Calculated properties

BaIrGe (P4/nmm), As substituting for Ge, 1 in 16 | DFT-r2SCAN | unit-cell parameter a: 4.191 Å | unit cell dimension c: 10.03 Å | ⟨dNN⟩ (dopant site, 4-fold coordination): 2.450 Å | change in average atomic volume: -0.393 %
orthorhombic Au1 Ba1 Te3 Y1 (Cmcm) | DFT-r2SCAN | density: 6.898 g/cc | average nearest-neighbor distance: 2.953 Å | unit-cell parameter a: 4.483 Å | lattice constant b: 15.06 Å | unit cell dimension c: 11.49 Å | average distance from Au to its 4 nearest neighbors: 2.791 Å
Pd3In (Pm-3m), Fe substituting for In, 1 in 8 | mBEEF (remark: doubtful: it includes the strain energy of another functional's geometry) | substitutional energy: 1.14 eV
hexagonal Ga3 Ge2 Sc3 Zn1 (P-62m) | DFT-PBEsol | bulk elastic modulus: 91 GPa
monoclinic Ge3 Ti4 V1 (C2/c), Mo_V, 1 in 4 | DFT-r2SCAN | density of electronic states g(E) within roughly 0.4 eV on either side of the Fermi level: 0.758 states/eV per atom
(110)-oriented cubic Mn1 V3 surface (Fm-3m), 8.2 Å film | DFT (LDA) | E_vac − EF: 4.89 eV
K2HfTaO6 (Fm-3m), neutral K vacancy, 40-atom cell, from the pure elements | r2SCAN+D3(BJ)-ATM | formation enthalpy: 5.42 eV
(010)-oriented monoclinic F4 Mn1 Zn1 surface (P21/c), 7.2 Å film | DFT-HSE06 (remark: not the ground state) | total magnetic moment per atom: 0.83 μB/atom